At the r2SCAN+rVV10 level, hydroxylated rutile SnO2(110), with 4.7 terminal OH and 4.7 bridging OH per nm², after replacing 2.3 OH per nm² by F (1.29 nm² cell) (remark: from a provisional projection; sensitive to the slab's thickness) shows a mean F-Sn ICOHP (added F bonded to 1 Sn) of -5.21 eV and a mean F-Sn bond order ICOBI (added F bonded to 1 Sn) of 0.49.